Computed values

Compound	Symmetry	Case	Functional	Result	observed
MgZr₃Ir₂NiGa₂	No. 38	-	PBEsol	electronic DOS in a window of about ±0.2 eV centered on the Fermi energy 0.587 states/eV per atom	-
Fe₃Sn₂	No. 166	+3% strain along [0001], no Poisson relaxation	r2SCAN	electronic DOS in a window of about ±0.2 eV centered on the Fermi energy 0.538 states/eV per atom; near-EF spin polarization -23.09 %; maximum local spin moment 2.530 μB	unstrained Fe3Sn2 (rhombohedral, R-3m): ordered moment 2.02 μB (for Fe, 4.2 K)
TiGa₇	No. 225	(001)-plane biaxial strain: -1%	PBEsol	electronic DOS in a window of about ±0.2 eV centered on the Fermi energy 0.524 states/eV per atom; energy relative to the unstrained structure 1.220 meV/atom; average in-plane stress (tensile positive) -0.962 GPa	-
MoCu₃	No. 47	-	optB88-vdW	electronic DOS in a window of about ±0.2 eV centered on the Fermi energy 0.628 states/eV per atom; mean carrier speed at the Fermi energy 3.685 10⁵ m/s	-
CrPd3	I4/mmm	at 10 GPa	r2SCAN	electronic DOS in a window of about ±0.2 eV centered on the Fermi energy 1.151 states/eV per atom; near-EF spin polarization 67.80 %; maximum local spin moment 3.411 μB	-
CoPtGeSi	No. 26	[001]–[100] shear strain: +5.4%	PBEsol	electronic DOS in a window of about ±0.2 eV centered on the Fermi energy 0.249 states/eV per atom; energy relative to the unstrained structure 14.14 meV/atom; σ_shear 6.091 GPa	-
MgIrSn2	Cmcm	+3% uniaxial strain along [001], other dimensions held	MS-PBEl	electronic DOS in a window of about ±0.2 eV centered on the Fermi energy 0.290 states/eV per atom	-
ordered Nb₀.₈Ta₀.₂C	No. 87	-	r2SCAN	electronic DOS in a window of about ±0.2 eV centered on the Fermi energy 0.345 states/eV per atom; modulus of rigidity (Hill average) 210.6 GPa; Hill Young's modulus EH 517.4 GPa; C11 643.2 GPa; C12 158.9 GPa; C13 148.0 GPa	-
Ag₅Si	No. 12	-	r2SCAN	electronic DOS in a window of about ±0.2 eV centered on the Fermi energy 0.237 states/eV per atom	-
CoNiFeCu	Pmm2	+3% biaxial strain in the (001) plane, other dimensions held	PBEsol	electronic DOS in a window of about ±0.2 eV centered on the Fermi energy 0.843 states/eV per atom; near-EF spin polarization -58.17 %; maximum local spin moment 2.620 μB; energy relative to the unstrained structure 27.27 meV/atom; average in-plane stress (tensile positive) 12.56 GPa	-
VCr₇	No. 139	pressure: 2 GPa	r2SCAN+rVV10	electronic DOS in a window of about ±0.2 eV centered on the Fermi energy 0.531 states/eV per atom	-
ordered Nb₀.₅Ta₀.₅	No. 65	-	mBEEF	electronic DOS in a window of about ±0.2 eV centered on the Fermi energy 1.385 states/eV per atom; mean carrier speed at the Fermi energy 5.518 10⁵ m/s	-